Simulation summary

| formula | symmetry | theory | remark | result |
|---|---|---|---|---|
| CdOSeZn | I212121, no. 24 | HSE06 | doubtful: the step to a band edge, which was taken from another method's bands, may not hold here | calculated band gap 1.07 eV |
| Co3Cu2Pt | Cmmm, no. 65 | LDA | - | density of states within about 0.2 eV of the Fermi level 1.295 states/eV per atom; spin polarisation near the Fermi level -69.13 %; largest spin moment on one atom 1.570 μB |